With DFT (LDA), we obtain for the (110) face of RhCu (space group I41/amd) (11.7 Å thin film) an E_vac − EF of 4.77 eV. With DFT-PBEsol, we obtain for a (110) film of Fe2CuAl3 (about 8 Å thick, with Mn for the outermost Cu) an E_vac − EF of 4.61 eV. With DFT (r2SCAN), we obtain for the (001) face of Zr2CuGe4 (space group Cmcm) (9.4 Å thin film) an E_vac − EF of 4.34 eV. Calculations on the (110) face of LiMoOsAl (space group F-43m) (6.4 Å thin film) with MS-PBEl yield an E_vac − EF of 3.94 eV.